Computed values

According to DFT-r2SCAN, an O atom (bonded to 2 Ga at 1.77 to 1.79 Å) in amorphous indium-gallium oxide (1:1 In:Ga) (defect-free, melt-quenched sample 8) (remark: such values missed their lab check; a learned potential made the glass) has a quadrupole coupling C_Q of ¹⁷O of -5.49 MHz and a field-gradient asymmetry η of 0.62.
At the HSE06 on r2SCAN geometries level, an O atom (bonded to 3 In and 1 Zn at 1.90 to 2.28 Å) in amorphous mixed oxide of indium, gallium and zinc in the atomic proportions 2:1:3 (defect-free, melt-quenched sample 3) (remark: such values missed their lab check; a learned potential made the glass) shows a quadrupole coupling C_Q of ¹⁷O of 1.54 MHz.